Simulation summary

Formula & Space group & expt. & Functional & Birefringence & Refractive index \\
\hline
AlGd₃O₆ & Cmc2₁, #36 & - & HSE06, on the structure from r2SCAN+U, of the electrons alone, at long wavelengths & 0.018 & 1.918 \\
BeCd₃S₄ & I4̄2m, #121 & - & r2SCAN, of the electrons alone, at long wavelengths & 0.021 & 2.330 \\
ordered Mg₀.₅Zn₀.₅TiO₃ & R3, #146 & - & r2SCANh, of the electrons alone, at long wavelengths & 0.228 & 2.138 \\
CaSnO₃ (calcium stannate) & Pnma, #62 & - & r2SCANh, of the electrons alone, at long wavelengths & 0.009 & 1.935 \\
HgBeSi₂P₄ & I4̄, #82 & - & r2SCANh, of the electrons alone, at long wavelengths & 0.000 & 3.131 \\
Ti₁₆Ba₆Li₂O₃₉ & C2/m, #12 & - & r2SCANh, of the electrons alone, at long wavelengths & 0.125 & 2.147 \\
Hg₂CsCl₅ & P2₁/m, #11 & - & r2SCAN, of the electrons alone, at long wavelengths & 0.138 & 1.841 \\
defect chalcopyrite zinc gallium telluride & I4̄, #82 & - & r2SCAN, of the electrons alone, at long wavelengths & 0.032 & 2.988 \\
ScBiS₃ & R3c, #161 & - & r2SCAN, of the electrons alone, at long wavelengths & 0.121 & 3.061 \\
GaS₂ & P1̄, #2 & - & r2SCAN, of the electrons alone, at long wavelengths & 0.371 & 2.301 \\
wurtzite aluminum nitride & P6₃mc, #186 & refractive index = 2.2 & r2SCANh, of the electrons alone, at long wavelengths & 0.044 & 2.023 \\
PbSb2O6-type calcium metaantimonate & P3̄1m, #162 & - & r2SCANh, of the electrons alone, at long wavelengths & 0.169 & 1.798 \\
CaGeTe₂ & P4/mmm, #123 & - & HSE06, of the electrons alone, at long wavelengths & 0.304 & 4.572 \\
MgZrO₃ (magnesium zirconate) & R3c, #161 & - & r2SCAN, of the electrons alone, at long wavelengths & 0.038 & 2.004 \\
TiCa₆O₈ & Fm3̄m, #225 & - & r2SCANh, of the electrons alone, at long wavelengths & 0.000 & 1.852 \\
GaInMgO₄ & P4₁22, #91 & - & r2SCANh, of the electrons alone, at long wavelengths & 0.001 & 1.891 \\
Ca2Sn3O8 & C2/m & - & r2SCAN, of the electrons alone, at long wavelengths & 0.127 & 1.855 \\
NaTaN2 & R-3m & - & HSE06, of the electrons alone, at long wavelengths & 0.956 & 2.641 \\
sapphire (aluminum oxide) & - & size of the birefringence = 0.008 (corundum, ruby and sapphire varieties), refractive index = 1.76 (corundum, average value) & r2SCAN, of the electrons alone, at long wavelengths & 0.009 & 1.749 \\
W₅Li₇O₁₆ & P1, #1 & - & HSE06, on the structure from r2SCAN+U+rVV10, of the electrons alone, at long wavelengths & 0.339 & 2.202 \\
Hf₃Ba₄O₁₀ & I4/mmm, #139 & - & PBE0, of the electrons alone, at long wavelengths & 0.007 & 1.995 \\
Li₂MgGeO₄ (lithium magnesium germanate) & Pmn2₁, #31 & - & r2SCANh, of the electrons alone, at long wavelengths & 0.029 & 1.653 \\
AlCdSbTe & R3m, #160 & - & HSEsol, of the electrons alone, at long wavelengths & 0.038 & 2.954 \\
GaSI & Pca2₁, #29 & - & r2SCAN, of the electrons alone, at long wavelengths & 0.088 & 2.165 \\